With B3LYP-D4/C-PCM with 12 explicit outer waters, we obtain for Zr(C₃H₂O₄)(OH)₃(H₂O)⁻ (aq) (octahedral, singlet, ligand bound by 2 carboxyl O; ligand, in any protonation state: malonate) a mean coordination bond length ⟨Zr–O(carboxyl)⟩ of 2.168 angstrom, a mean Zr–OH bond distance of 2.026 angstrom, a mean Zr–O(water) bond distance of 2.353 angstrom, a total number of HBs donated to the outer solvating waters of 5 and a count of accepted hydrogen bonds from outer-sphere water of 6.
Calculations on aqueous-phase [Zr(C₃H₃O₄)(OH)(H₂O)₅]2+ (dodecahedral, singlet, ligand bound by 2 carboxyl O, protonated at carboxyl O; ligand, in any protonation state: malonate) with B3LYP-D4/C-PCM with 12 explicit outer waters yield a mean coordination bond length ⟨Zr–O(carboxyl)⟩ of 2.198 angstrom, a mean Zr–OH bond distance of 2.027 angstrom, a mean Zr–O(water) bond distance of 2.288 angstrom, a total number of HBs donated to the outer solvating waters of 9 and a count of accepted hydrogen bonds from outer-sphere water of 3.